r2SCAN gives α-LiGaSiO<sub>4</sub> a C15 of 0.6 GPa.

r2SCAN predicts that Ag<sub>4</sub>Au<sub>4</sub>In (I4/mmm) has a colour parameter L* of 93, an a* of -1, a b* value of 18 and a C*<sub>ab</sub> of 18.

r2SCAN+rVV10 predicts that Ba<sub>2</sub>La<sub>2</sub>Sb<sub>2</sub>O (I4/mmm) has an electric field gradient V<sub>zz</sub> at O of 4.44 ×10²¹ V/m², an asymmetry parameter of the electric field gradient at O of 0.00, an O NQCC (absolute value) of 2.75 MHz and an O NQR frequency ν<sub>NQR</sub> (highest line) of 0.824 MHz.

r2SCAN shifted to the HSE06 gap gives SrSn(AsO<sub>4</sub>)<sub>2</sub> (P-3) a long-wavelength index of refraction of 1.76, an optical permittivity ε<sub>opt</sub> of 3.11, a 589 nm refractive index of 1.79, a long-wavelength Δn of 0.026, a birefringence at 589 nm of 0.027 and a ν<sub>d</sub> of 47.